Calculated properties

Calculations on the band of the scissor of CH2 bonded to C and N (mixed with the antisymmetric deformation of CH3 bonded to C; the higher in wavenumber of 2 such; one mode per cell) at the reacting site before the step O-H* + (O)2Hf(NEtMe)2* → (O)3Hf(NEtMe)* + HNEtMe (earlier: Hf(NEtMe)4 binds at O-H and loses NEtMe as HNEtMe, then the grafted group loses NEtMe as HNEtMe to another O-H) on amorphous SiO₂ with 4.1 OH/nm² (supercell cross-section 1.5 nm²) with rev-vdW-DF2 (remark: not checked against measurements; one small patch, and a learned potential made the glass) yield a surface-normal component of the infrared intensity per cell of 0.2 km/mol.
Calculations on the band of the Si-H stretch of SiH bonded to three Si (4 modes per cell) at the reacting site before the step Si-H* + Mo(NtBu)2(NMe2)2 → Si-Mo(NtBu)2(NMe2)* + HNMe2 on H-passivated Si(100)-2×1 surface made up of H–Si–Si–H dimers (supercell cross-section 1.2 nm²) with rev-vdW-DF2 (remark: not checked against measurements) yield a surface-normal component of the infrared intensity per cell of 69 km/mol.
Calculations on the band of the Si-N stretch of NH2 bonded to Si (the lower in wavenumber of 2 such; one mode per cell) at the reacting site after the step N-HfCl(NH2)2* + NH3 → N-Hf(NH2)3* + HCl (earlier: HfCl4 binds at N-H and loses Cl as HCl, then NH3 replaces the grafted group's Cl with NH2, releasing HCl (twice)) on β-Si₃N₄(0001) with 6.0 NH₂/nm² and 6.0 NH/nm² (supercell cross-section 1.5 nm²) with r2SCAN+rVV10 (remark: not checked against measurements; the product may have lower forms; less sure, as it couples to atoms that were held) yield a surface-normal component of the infrared intensity per cell of 5.9 km/mol.